Formula; Functional; Remark; Adsorption energy from the free atom (negative if bound) [eV]
F adatom on Al(111); RPBE; not checked against measurements; -4.950
isolated W adatom on one Re layer pseudomorphic with Ru(0001); RPBE; "the same calculation in r2SCAN+rVV10 missed its lab check on metal adatoms; the added element's arrangement is assumed"; -6.401
Co adatom on bare MgO(100); HSE06+D3(BJ)//r²SCAN+rVV10; the same calculation in r2SCAN+rVV10 missed its lab check on metal adatoms; -1.253
Mo self-adatom on Mo(110) with 25 at.% Ni in the outermost layer; r²SCAN+rVV10; "this method missed its lab check on metal adatoms; the program warned about an electronic state; the added element's arrangement is assumed"; -5.012
single H atom adsorbed on the bare Ta-terminated θ-TaN(0001) surface; RPBE; not checked against measurements; -3.480
single Mo adatom on Zn-substituted Cu(100) (Zn in 1/4 of the top layer); DFT (PBEsol); "the same calculation in r2SCAN+rVV10 missed its lab check on metal adatoms; the added element's arrangement is assumed"; -3.017
a single Ru adatom on two layers of pseudomorphic Cu on Rh(111); r²SCAN+rVV10; "this method missed its lab check on metal adatoms; the program warned about an electronic state; the slab's magnetism may be an artefact; the added element's arrangement is assumed"; -3.593
lone Ir adatom on 1.5% biaxially compressed W(110); r²SCAN+rVV10; this method missed its lab check on metal adatoms; -7.818
a single Ti adatom on monolayer MoS2; DFT (PBEsol); "the same calculation in r2SCAN+rVV10 missed its lab check on metal adatoms; the adatom is metastable, as it's lower once it enters or rearranges the surface; functionals disagree on its spin"; -3.161
isolated Ru adatom on one Cu layer pseudomorphic with Ir(111); r²SCAN+rVV10; "this method missed its lab check on metal adatoms; the adatom is metastable, as it's lower once it enters or rearranges the surface; it's partly embedded in the top layer; the added element's arrangement is assumed"; -4.037
a single Co adatom on one layer of pseudomorphic Mo on Ta(110); r²SCAN+rVV10; "this method missed its lab check on metal adatoms; the added element's arrangement is assumed"; -4.037
Co adatom on bare TiN(100); RPBE; "the same calculation in r2SCAN+rVV10 missed its lab check on metal adatoms; the program warned about an electronic state; functionals disagree on its spin"; -1.846
a single Ir adatom on fcc Co(100); r²SCAN+rVV10; this method missed its lab check on metal adatoms; -6.130
a single Ir adatom on graphene; rev-vdW-DF2; the same calculation in r2SCAN+rVV10 missed its lab check on metal adatoms; -1.520
single Mo adatom on Si(100)-(2×1):H (1 H per Si dimer atom); rev-vdW-DF2; "the same calculation in r2SCAN+rVV10 missed its lab check on metal adatoms; the adatom is metastable, as it's lower once it enters or rearranges the surface; it lies within the top layers, so is no ordinary adatom"; -3.341
Co adatom on bare RuAl(110); r²SCAN+rVV10; "this method missed its lab check on metal adatoms; the program warned about an electronic state; the slab's magnetism may be an artefact"; -4.004